Calculated properties

When Ba3MgAg2 [P4/mmm] (on the lattice of Ca3MgAg2) is calculated with DFT-HSE06, the density of states within about 0.2 eV of the Fermi level is 0.759 states/eV per atom. We ran r2SCAN+SOC on Zr2TiVN4 [P3m1] (on the lattice of Zr2TiNbN4) and found that its density of states within about 0.2 eV of the Fermi level is 0.547 states/eV per atom. When InPdRuCd [F-43m, cubic] is calculated with MS2, the density of states within about 0.2 eV of the Fermi level is 0.433 states/eV per atom and the mean Fermi velocity is 5.289 10⁵ m/s. When MAX-phase GaNb₂C (-1.5% biaxial strain in the (0001) plane) is calculated with DFT-HSE06, the density of states within about 0.2 eV of the Fermi level is 0.326 states/eV per atom, the energy relative to the unstrained cell is 6.900 meV/atom and the mean in-plane stress, positive in tension is -5.463 GPa. We ran DFT-r2SCAN on Co₂VTiP₂ [P-4m2, tetragonal] and found that its density of states within about 0.2 eV of the Fermi level is 0.471 states/eV per atom, its spin polarisation near the Fermi level is 88.12 % and its largest spin moment on one atom is 1.114 μB. When CdZnBa [C2/m, monoclinic] is calculated with DFT-PBEsol, the density of states within about 0.2 eV of the Fermi level is 0.612 states/eV per atom, the shear modulus (Hill average) is 11.71 GPa, the Young's modulus (Hill average) is 31.39 GPa, the Drude plasma energy (mean over directions) is 3.005 eV, the resistivity times mean free path, ρλ (mean over directions) is 29.46 10⁻¹⁶ Ω m² and the Poisson's ratio (Hill average) is 0.340. When Sr2Ni2Ru2Si3Ge [C2] (+1.5% biaxial strain in the (001) plane, other dimensions held) is calculated with DFT-HSE06, the density of states within about 0.2 eV of the Fermi level is 0.250 states/eV per atom, the energy relative to the unstrained cell is 5.025 meV/atom and the mean in-plane stress, positive in tension is 2.887 GPa. When LaAl₄ [I4/mmm, tetragonal] is calculated with DFT-HSE06, the density of states within about 0.2 eV of the Fermi level is 0.446 states/eV per atom. We ran DFT-HSE06 on PbGe₇ [P3m1, trigonal] and found that its density of states within about 0.2 eV of the Fermi level is 0.083 states/eV per atom. We ran DFT-r2SCAN on PdNbGe [P-62m, hexagonal] and found that its density of states within about 0.2 eV of the Fermi level is 0.826 states/eV per atom. When Al₂Ru₃Mo [P4/mmm, tetragonal] is calculated with DFT-r2SCAN, the density of states within about 0.2 eV of the Fermi level is 0.611 states/eV per atom. When IrY₂Si [Amm2, orthorhombic] (+2% uniaxial strain along [001], other dimensions held) is calculated with DFT-r2SCAN, the density of states within about 0.2 eV of the Fermi level is 0.641 states/eV per atom, the mean Fermi velocity is 3.245 10⁵ m/s, the energy relative to the unstrained cell is 3.476 meV/atom and the uniaxial stress, positive in tension is 2.484 GPa. We ran optPBE-vdW on V₃S₅Se [P3m1, trigonal] (on the lattice of Mo3S5Se) and found that its density of states within about 0.2 eV of the Fermi level is 0.431 states/eV per atom, its spin polarisation near the Fermi level is -58.72 % and its largest spin moment on one atom is 0.872 μB. When Li2CdIn [F-43m] is calculated with DFT-HSE06, the density of states within about 0.2 eV of the Fermi level is 0.226 states/eV per atom and the mean Fermi velocity is 12.47 10⁵ m/s. We ran DFT-HSE06 on Nb2CN [P3m1] and found that its density of states within about 0.2 eV of the Fermi level is 0.505 states/eV per atom. When ZrNi2Si2 [I4/mmm] is calculated with DFT-r2SCAN, the density of states within about 0.2 eV of the Fermi level is 0.546 states/eV per atom, the Drude plasma energy (mean over directions) is 5.355 eV, the Drude plasma energy (in the basal plane) is 4.673 eV, the Drude plasma energy (along c) is 6.508 eV, the resistivity times mean free path, ρλ (mean over directions) is 9.648 10⁻¹⁶ Ω m² and the resistivity times mean free path, ρλ (in the basal plane) is 11.72 10⁻¹⁶ Ω m². We ran DFT-PBEsol on Hf2VCN2 [Imm2] (on the lattice of Hf2TiCN2) and found that its density of states within about 0.2 eV of the Fermi level is 0.489 states/eV per atom, its Drude plasma energy (mean over directions) is 4.615 eV and its resistivity times mean free path, ρλ (mean over directions) is 10.46 10⁻¹⁶ Ω m². When V₂CAl [R-3m, rhombohedral] is calculated with DFT-HSE06, the density of states within about 0.2 eV of the Fermi level is 0.651 states/eV per atom and the mean Fermi velocity is 3.159 10⁵ m/s. We ran DFT-HSE06 on TaCuN₂ [P4/mmm, tetragonal] and found that its density of states within about 0.2 eV of the Fermi level is 0.253 states/eV per atom and its mean Fermi velocity is 7.617 10⁵ m/s. We ran DFT (LDA) on AgRbSeTe₂ [C2/c, monoclinic] and found that its density of states within about 0.2 eV of the Fermi level is 0.227 states/eV per atom. When SnLa₄Se₃ [I4/mmm, tetragonal] (+0.8% uniaxial strain along [100]) is calculated with DFT (LDA), the density of states within about 0.2 eV of the Fermi level is 0.407 states/eV per atom. We ran OFR2 on TiGe [P4/mmm, tetragonal] and found that its density of states within about 0.2 eV of the Fermi level is 0.541 states/eV per atom. We ran DFT-r2SCAN on InAl3N3As [Pm] (at 8 GPa) and found that its density of states within about 0.2 eV of the Fermi level is 0.042 states/eV per atom. We ran DFT-r2SCAN on GaPdBa₂ [R3m, rhombohedral] and found that its density of states within about 0.2 eV of the Fermi level is 1.091 states/eV per atom and its mean Fermi velocity is 2.756 10⁵ m/s.